Computed values

MoRu4Al3 (space group No. 139), point defect Cu_Ru, 1 in 16 | DFT-r2SCAN | unit-cell edge length a: 4.263 Å | unit cell dimension c: 12.01 Å | average bond length at the dopant site (8 nearest neighbors): 2.636 Å | change in average atomic volume: -0.088 %
Mg3RhAl3Si2 (space group P31m) | DFT-r2SCAN | unit-cell edge length a: 6.659 Å | unit cell dimension c: 3.972 Å
Ti2Co3Ge (space group No. 194) | DFT-r2SCAN | unit-cell edge length a: 4.819 Å | unit cell dimension c: 7.433 Å | ρ: 7.668 g/cm^3 | ⟨dNN⟩: 2.445 Å | separation of the closest pair of atoms: 2.319 Å [experimental value: a = 4.867, c = 7.59 Å (MgZn2 type, x-ray diffraction)]
Sn3Pt2S8Se2 (space group No. 156) | r2SCAN+D3(BJ) | unit-cell edge length a: 3.643 Å | unit cell dimension c: 28.51 Å
Pt3Al (space group I4/mcm), Mg substituting for Al, 1 in 8 | DFT-r2SCAN | unit-cell edge length a: 5.481 Å | unit cell dimension c: 7.880 Å | average bond length at the dopant site (12 nearest neighbors): 2.786 Å | change in average atomic volume: 0.308 %
Au7Ag6 (space group No. 166) | DFT-r2SCAN | unit-cell edge length a: 5.481 Å | unit cell dimension c: 27.86 Å
Pb4Cd3S5Te2 (space group No. 8), point defect Cl_S (site 2 of 5), 10% Cl | DFT-r2SCAN | unit-cell edge length a: 18.34 Å | lattice parameter b: 4.181 Å | unit cell dimension c: 10.37 Å | average bond length at the dopant site (6 nearest neighbors): 3.128 Å | change in average atomic volume: 1.077 %
B2Cd2O5 (space group No. 2), B-site Zn (site 1 of 2), 1 of 8 replaced | DFT-HSE06 | unit-cell edge length a: 3.474 Å | lattice parameter b: 6.570 Å | unit cell dimension c: 10.01 Å | average bond length at the dopant site (3 nearest neighbors): 1.863 Å | change in average atomic volume: 4.068 %
nickel tantalate (NiTa2O6) (space group No. 136), point defect Re_Ni, 1 in 4 | DFT-r2SCAN | unit-cell edge length a: 4.782 Å | unit cell dimension c: 8.976 Å | average bond length at the dopant site (6 nearest neighbors): 2.070 Å | change in average atomic volume: 1.097 %
V2Al3 (space group No. 12) | DFT-r2SCAN | unit-cell edge length a: 9.136 Å | lattice parameter b: 3.384 Å | unit cell dimension c: 6.411 Å | ρ: 4.239 g/cm^3 | ⟨dNN⟩: 2.602 Å | mean bond length at the Al site for 12-fold coordination: 2.756 Å
MgPb3Sn2Se6 (space group P3m1), Bi substituting for Pb (site 2 of 3), 11.1% Bi | DFT-r2SCAN (remark: doubtful: the k-mesh, or the interpolation on it, may be too coarse) | unit-cell edge length a: 4.203 Å | unit cell dimension c: 21.34 Å | change in average atomic volume: -0.174 %
Hf2N2Se (space group No. 71) | DFT-HSE06 | unit-cell edge length a: 3.576 Å | lattice parameter b: 4.113 Å | unit cell dimension c: 11.91 Å | ρ: 8.799 g/cm^3 | ⟨dNN⟩: 2.254 Å | separation of the closest pair of atoms: 2.125 Å
TaRuGe (space group No. 187) | DFT-r2SCAN | unit-cell edge length a: 4.270 Å | unit cell dimension c: 2.905 Å | ρ: 12.84 g/cm^3 | ⟨dNN⟩: 2.597 Å | separation of the closest pair of atoms: 2.465 Å
Cd2Hg2ZnS5 (space group No. 22) | DFT-r2SCAN | unit-cell edge length a: 5.770 Å | lattice parameter b: 5.771 Å | unit cell dimension c: 29.25 Å
Sr2Au4AgSn3 (space group No. 115) | DFT-r2SCAN | unit-cell edge length a: 4.730 Å | unit cell dimension c: 10.99 Å
In4NP2As (space group No. 25), point defect S_N, 1 in 4 | DFT-r2SCAN | unit-cell edge length a: 4.124 Å | lattice parameter b: 8.220 Å | unit cell dimension c: 5.720 Å | average bond length at the dopant site (4 nearest neighbors): 2.651 Å | change in average atomic volume: 3.641 %
Ag3In (space group No. 139) | DFT-PBEsol | unit-cell edge length a: 4.139 Å | unit cell dimension c: 8.276 Å | ρ: 10.27 g/cm^3 | ⟨dNN⟩: 2.926 Å | separation of the closest pair of atoms: 2.926 Å
La2Rh3PtP4 (space group No. 21) | DFT-r2SCAN | unit-cell edge length a: 5.981 Å | lattice parameter b: 5.991 Å | unit cell dimension c: 9.589 Å
SrAg6Zn6 (space group No. 12) | DFT-r2SCAN | unit-cell edge length a: 10.60 Å | lattice parameter b: 9.368 Å | unit cell dimension c: 5.162 Å
Mg4IrCu3 (space group No. 123) | DFT-r2SCAN | unit-cell edge length a: 4.410 Å | unit cell dimension c: 6.166 Å
Mn2Rh3Sb (space group P-3m1) | DFT-PBEsol | unit-cell edge length a: 4.341 Å | unit cell dimension c: 5.359 Å | ρ: 10.26 g/cm^3 | ⟨dNN⟩: 2.618 Å | separation of the closest pair of atoms: 2.599 Å
Ag3CuIn4Te8 (space group No. 81), point defect Si_In (site 2 of 3), 1 in 8 | DFT-r2SCAN | unit-cell edge length a: 6.420 Å | unit cell dimension c: 12.74 Å | average bond length at the dopant site (4 nearest neighbors): 2.679 Å | change in average atomic volume: -0.876 %
Pt3NiSe8 (space group R-3m) | r2SCAN+D3(BJ) | unit-cell edge length a: 7.294 Å | unit cell dimension c: 16.98 Å
UFe4Al8 (space group No. 12), point defect In_Al (12-fold site), 1 in 16 | DFT-PBEsol | unit-cell edge length a: 10.01 Å | lattice parameter b: 8.633 Å | unit cell dimension c: 4.971 Å | average bond length at the dopant site (12 nearest neighbors): 2.786 Å | change in average atomic volume: 2.053 %
Sr3RhIn3Sn2 (space group P-62m) | DFT-r2SCAN | unit-cell edge length a: 7.777 Å | unit cell dimension c: 4.750 Å | ρ: 6.324 g/cm^3 | ⟨dNN⟩: 3.040 Å | separation of the closest pair of atoms: 2.960 Å
PbSnS2 (space group No. 156), point defect Au_Pb, 1 in 9 | r2SCAN+rVV10 | unit-cell edge length a: 3.954 Å | unit cell dimension c: 7.808 Å | average bond length at the dopant site (3 nearest neighbors): 2.453 Å | change in average atomic volume: -1.418 %
SrPd6Si4 (space group No. 187), point defect Ag_Pd (12-fold site), 1 in 18 | DFT-r2SCAN | unit-cell edge length a: 7.060 Å | unit cell dimension c: 4.034 Å | average bond length at the dopant site (12 nearest neighbors): 2.854 Å | change in average atomic volume: 0.762 %
UPdSb2 (space group No. 129) | DFT-PBEsol | unit-cell edge length a: 4.304 Å | unit cell dimension c: 9.434 Å
V2Sn2S5Se3 (space group No. 8) | r2SCAN+D3(BJ) | unit-cell edge length a: 13.35 Å | lattice parameter b: 3.517 Å | unit cell dimension c: 12.72 Å | ρ: 4.655 g/cm^3 | ⟨dNN⟩: 2.452 Å | angle β between the conventional lattice vectors a and c: 118.3 deg
IrCu3 (space group P4/nmm) | DFT-r2SCAN | unit-cell edge length a: 2.695 Å | unit cell dimension c: 13.56 Å | ρ: 12.90 g/cm^3 | ⟨dNN⟩: 2.529 Å | separation of the closest pair of atoms: 2.489 Å
Hf4ZrS5Se5 (space group No. 8) | HSE06+D3 | unit-cell edge length a: 13.93 Å | lattice parameter b: 3.686 Å | unit cell dimension c: 14.17 Å | ρ: 6.209 g/cm^3 | ⟨dNN⟩: 2.575 Å | angle β between the conventional lattice vectors a and c: 91.44 deg
Ta2Mo2SSe6I (space group No. 8), middle pair | r2SCAN+D3(BJ) | unit-cell edge length a: 11.73 Å | lattice parameter b: 6.774 Å | unit cell dimension c: 14.30 Å | d_min(I–I): 4.746 Å